Q: What does DFT (r2SCAN) give for interstitial H near the interface of SiO2 on relaxed Si0.25Ge0.75(001) (5.7 Å into the amorphous SiO2 from interface 2, bonded to 1 O at charge +1, bonded to 1 Si at charge -1, Fermi level at the VBM of Si0.25Ge0.75, against H2 molecules) (remark: one site in one model; its depth differs with its charge; not checked against measurements)?
A: The formation energy of the -1 charge state is 1.60 eV.

Q: What does r2SCAN+rVV10//rev-vdW-DF2 give for the CH3C/Ir(100) adsorption system (remark: the same calculation in rev-vdW-DF2 missed its lab check)?
A: The formation energy ΔEf with respect to gaseous CH4 and H2 is 0.63 eV.

Task: estimate the r2SCAN+rVV10//rev-vdW-DF2 result for Al(CH3)Cp adsorbed on Al-terminated Ni2Al3(10-11) (remark: the same calculation in rev-vdW-DF2 missed its lab check).
Answer: formation energy, ΔE_form, using solid Al, CH4 gas and H2 gas as references 5.95 eV

Q: What does HISS give for Ge on Si's site near the interface of HfO2/SiO2 on Si(001) (0.7 Å into the amorphous SiO2 from interface 2, the first interface of SiO2 with HfO2, at a site bonded to 4 O, Fermi level at the VBM of Si, against Ge and Si) (remark: one site in one model; not converged with the cell's size; not checked against measurements)?
A: The formation energy of the 0 charge state is 3.92 eV.